{"formula": "trigonal ordered HfS1.5Te0.5", "sg": "P3m1", "xc": "rev-vdW-DF2", "DOS near EF (about ±0.2 eV) [states/eV per atom]": 0.431}
{"formula": "tetragonal MgAl2HfO6 (magnesium aluminum hafnium oxide)", "sg": "P4/mmm", "xc": "MACE-MPA-0 (machine-learned potential)", "cell volume per atom [Å3/atom]": 9.7}
{"formula": "orthorhombic BeZn2S2Te", "sg": "Imm2", "xc": "r²SCAN+D3(BJ)", "directional harmonic mean hole mass ⟨1/mh*⟩⁻¹ [mₑ]": 0.479}
{"formula": "MoWS6", "sg": "P4mm", "xc": "DFT (PBE)", "remark": "doubtful", "length of lattice vector c [Å]": 6.525}
{"formula": "orthorhombic tantalum nickel sulfide (Ta2NiS5)", "sg": "Cmcm", "case": "biaxially strained by +1% in the (010) plane", "xc": "PBE+D3(BJ)", "E_strained − E_unstrained [meV per atom]": 2.139, "half-trace of the in-plane stress tensor (compression negative) [GPa]": 1.670}
{"formula": "rhombohedral scandium orthoaluminate (ScAlO3)", "sg": "R3c", "xc": "DFT (PBE)", "directional harmonic mean hole mass ⟨1/mh*⟩⁻¹ [mₑ]": 1.095}
{"formula": "In2SeS", "sg": "R3m", "xc": "PET-MAD-S 1.6+D3(BJ) (machine-learned potential)", "remark": "without LO-TO splitting", "maximum zone-center phonon frequency (no LO-TO splitting) [1/cm]": 276}
{"formula": "hexagonal GeMnFe3O7", "sg": "P6_3", "xc": "PBE+U", "maximum site-projected spin moment [Bohr magnetons]": 3.730}
{"formula": "tetragonal InPbSe2 (indium lead selenide)", "sg": "P4/mmm", "xc": "DFT (PBEsol)", "mass per unit volume [g/cm^3]": 7.497, "mean nearest-neighbour (NN) spacing [Å]": 2.982, "cell length a [Å]": 4.217, "length of lattice vector c [Å]": 5.978, "average distance from the Se site to its 6 nearest neighbors [Å]": 2.984}
{"formula": "La2SbF2Cl", "sg": "P4mm", "xc": "DFT (PBE)", "remark": "doubtful: the gap is so narrow that the bands may be inverted", "average electron effective mass [mₑ]": 0.16}
{"formula": "tetragonal intermetallic CuCo2Pd", "sg": "P4mm", "xc": "DFT (PBE)", "mass per unit volume [g/cm^3]": 9.647, "mean nearest-neighbour (NN) spacing [Å]": 2.507, "cell length a [Å]": 2.650, "length of lattice vector c [Å]": 7.055, "average distance from the Cu site to its 13 nearest neighbors [Å]": 2.674}
{"formula": "tetragonal intermetallic Fe5Co2Pd3", "sg": "P4/mmm", "xc": "r2SCAN meta-GGA", "total DOS at the Fermi energy [states/eV per atom]": 0.449, "spin polarisation near the Fermi level [%]": -45.26, "maximum site-projected spin moment [Bohr magnetons]": 3.322}
{"formula": "monoclinic Na3FeTi7O17 (sodium iron titanium oxide)", "sg": "Cm", "xc": "PBE+U", "cell length a [Å]": 15.27, "lattice parameter b [Å]": 3.771, "length of lattice vector c [Å]": 12.27, "∠(a, c) of the conventional cell [degrees]": 95.70}
{"formula": "orthorhombic ordered In0.75Ga0.25Te0.75Se0.25", "sg": "Immm", "xc": "DFT (PBEsol)", "formation energy [eV per atom]": -0.29}
{"formula": "monoclinic MoSnS4 (molybdenum tin sulfide)", "sg": "P2/m", "xc": "DFT-LDA", "calculated band gap Eg [eV]": 0.00}
{"formula": "trigonal As3Ga3N4Sb2", "sg": "P3m1", "xc": "r²SCAN+rVV10", "cell length a [Å]": 3.146, "length of lattice vector c [Å]": 23.99, "mass per unit volume [g/cm^3]": 5.924, "mean nearest-neighbour (NN) spacing [Å]": 2.165, "minimum first-shell distance around Sb [Å]": 2.737, "longest Sb bond length in the first coordination shell [Å]": 3.522}
{"formula": "monoclinic PtNi3Si4 (platinum nickel silicide)", "sg": "Pm", "case": "biaxially strained by -1% in the (001) plane", "xc": "GFN1-xTB (tight binding)", "remark": "doubtful: it relaxed to a cell whose proportions differ from the given one's by over 8%", "E_strained − E_unstrained [meV per atom]": 0.987, "half-trace of the in-plane stress tensor (compression negative) [GPa]": -1.005}
{"formula": "trigonal NbWS2Te2", "sg": "P3m1", "case": "under uniaxial strain of -3% in the [11-20] direction", "xc": "rev-vdW-DF2", "DOS near EF (about ±0.2 eV) [states/eV per atom]": 0.673}
{"formula": "orthorhombic ordered Ta0.5Nb0.5N", "sg": "Imm2", "case": "biaxially strained by +2.4% in the (001) plane", "xc": "DFT (PBEsol)", "calculated band gap Eg [eV]": 0.00}
{"formula": "TiGe2O6", "sg": "C222", "xc": "SevenNet-0 (machine-learned potential)", "formation energy [eV per atom]": -2.11}
{"formula": "tetragonal LaLuAl2O6 (lanthanum lutetium aluminum oxide)", "sg": "I-42m", "case": "+2% strain along [110], no Poisson relaxation", "xc": "DFT (PBEsol)", "average electron effective mass [mₑ]": 0.75}
{"formula": "orthorhombic MnVP2 (manganese vanadium phosphide)", "sg": "Pmn2_1", "case": "-3% strain along [100], no Poisson relaxation", "xc": "DFT (PBEsol)", "DOS near EF (about ±0.2 eV) [states/eV per atom]": 0.762, "E_strained − E_unstrained [meV per atom]": 9.554, "σ (uniaxial, tension positive) [GPa]": -8.600}
{"formula": "β-diplatinum silicide", "case": "under uniaxial strain of +1.2% in the [0001] direction", "xc": "r2SCAN meta-GGA", "cell length a [Å]": 6.451, "length of lattice vector c [Å]": 3.658, "mass per unit volume [g/cm^3]": 15.80, "mean nearest-neighbour (NN) spacing [Å]": 2.407, "minimum first-shell distance around Pt [Å]": 2.361, "longest Pt bond length in the first coordination shell [Å]": 2.870, "measured": "unstrained Pt2Si (β, Fe2P type, P-62m): a = 6.436, c = 3.569 Å, density = 16.271 g/cm³ (X-ray density)"}
{"formula": "tetragonal Li2Cu4FeO4 (lithium copper iron oxide)", "sg": "P4_2/nmc", "xc": "PBE+U", "maximum site-projected spin moment [Bohr magnetons]": 3.700}
{"formula": "tetragonal ordered In0.75Al0.25P", "sg": "P-4m2", "xc": "DFT-LDA", "C33 [GPa]": 105.5, "C44 [GPa]": 48.38, "Poisson's ratio (Hill)": 0.289, "empirical Vickers hardness estimate [GPa]": 5.581, "polycrystalline longitudinal sound velocity [km/s]": 5.342, "polycrystalline transverse sound velocity [km/s]": 2.910}
{"formula": "Ti2Si3C5", "sg": "R3m", "xc": "DFT-LDA", "cell volume per atom [Å3/atom]": 11.1}
{"formula": "BiSbSe2Te", "case": "sheet, +4% uniaxial strain along a shortest lattice vector, other dimensions held", "xc": "HSE06 hybrid DFT", "remark": "doubtful", "E_vac − E_VBM [eV]": 6.05}
{"formula": "tetragonal scandium orthoniobate (ScNbO4)", "sg": "P-4m2", "xc": "SCAN", "remark": "doubtful: it includes the strain energy of another functional's geometry", "formation energy [eV per atom]": -3.31}
{"formula": "trigonal Hf2ZrS6 (hafnium zirconium sulfide)", "sg": "P-3m1", "case": "+1.5% strain along [1-100], no Poisson relaxation", "xc": "r²SCAN+D3(BJ)", "E_strained − E_unstrained [meV per atom]": 2.306, "σ (uniaxial, tension positive) [GPa]": 2.169}
{"formula": "Sc3Ga3WO12", "sg": "R3", "xc": "optB86b-vdW", "cell volume per atom [Å3/atom]": 10.9}
{"formula": "monoclinic WGeSi", "sg": "Cm", "xc": "revTPSS", "remark": "doubtful: it includes the strain energy of another functional's geometry", "formation energy [eV per atom]": -0.28}
{"formula": "SnWS2Se2", "sg": "P3m1", "xc": "rev-vdW-DF2", "DOS near EF (about ±0.2 eV) [states/eV per atom]": 0.256}